Crystal	Space group	System	Method	Lowest optical phonon at the zone centre (negative if imaginary) [cm⁻¹]	Mean electronic relative permittivity	Long-wavelength refractive index (mean over directions)
RbCaH2F	P4/mmm	+1.6% uniaxial strain along [100], other dimensions held	PBEsol	58.40	2.881	1.697